Simulation summary

| compound | symmetry | case | measured | method | theoretical band gap [eV] |
|---|---|---|---|---|---|
| Y6InBiO2 | Fm-3m | uniaxial strain ∥ [110]: -0.5% | - | hybrid DFT (HSE06) | 0.0 |
| La4In3Ga | R-3m | - | - | hybrid DFT (HSE06) | 0.0 |
| zirconium trisulphide (ZrS3) | P21/m | biaxially strained by -3.6% in the (001) plane, cell otherwise fixed | unstrained ZrS3 (monoclinic, P21/m): optical gap 2.17 eV (single crystal, optical transmission) | B1WC | 1.5 |
| CuPtAl2 | Cmmm | cell parameters taken from IrPtAl2 | - | r2SCAN+SOC | 0.0 |